First-principles data

At the r2SCAN level, Ba2BiOsO6 (R-3) shows a formation enthalpy of -2.05 eV per atom. According to r²SCAN+U, MnFe₂Sb₂P₆O₂₄ (R3̄) has a formation enthalpy of -2.21 eV per atom. According to r2SCAN, SmAuGe (P63mc) has a formation enthalpy of -0.94 eV per atom. According to r²SCAN+rVV10, K4Y3ThS8 (R-3m) has a formation enthalpy of -2.13 eV per atom. At the r²SCAN+rVV10 level, C₁₆H₃₈Br₂N₂O₂ (P1̄) shows a formation enthalpy of -0.28 eV per atom. At the r2SCAN level, AlAg₆Ca₁₂ (Im3̄) shows a formation enthalpy of -0.20 eV per atom. According to r2SCAN, Al₈HfSc₃ (P3m1) has a formation enthalpy of -0.51 eV per atom. At the r2SCAN level, NiYBC (P4/nmm) shows a formation enthalpy of -0.60 eV per atom. According to r2SCAN, AmP₂O₇ (Pca2₁) has a formation enthalpy of -2.58 eV per atom. At the r2SCAN level, AlGa₂Co (Cmcm) shows a formation enthalpy of -0.18 eV per atom. According to r2SCAN, Sn₂Ni₅Sr (Immm) has a formation enthalpy of -0.07 eV per atom. According to r2SCAN, In₄Pd₂Ce (Pnma) has a formation enthalpy of -0.66 eV per atom.